Mo substituting for Ru at the Σ5 (310)[001] symmetric tilt grain boundary in CsCl-type RuAl, 3.55 solute atoms per nm² / r2SCAN meta-GGA / shortest Mo–Ru interatomic distance: 2.52 Å / shortest Mo–Al interatomic distance: 2.60 Å / minimum Mo–Mo separation: 2.98 Å / change in grain boundary normal expansion with respect to the clean boundary: 0.13 Å